- Mo [Im-3m], cleavage on the (210) plane, cut between atomic planes 0.70 Å apart: DFT (r2SCAN) (remark: r2SCAN probably overstates the clean faces' magnetism) traction at a rigid opening displacement of 0.15 Å 20.4 GPa, traction at a rigid opening displacement of 0.3 Å 32.8 GPa, traction at a rigid opening displacement of 0.45 Å 39.2 GPa, traction at a rigid opening displacement of 0.6 Å 41.3 GPa, traction at a rigid opening displacement of 0.8 Å 39.8 GPa, traction at a rigid opening displacement of 1.05 Å 34.9 GPa
- MoSi2 [I4/mmm], cleavage through a sheet of Cu on Mo sites in the (001) plane, C11b structure, 2.44 Cu per nm² or 1 per 4 primitive cells of the plane, neutral cell, cut between atomic planes 1.33 Å apart, with Si outermost on both sides: DFT (r2SCAN) traction at a rigid opening displacement of 2.2 Å 4.15 GPa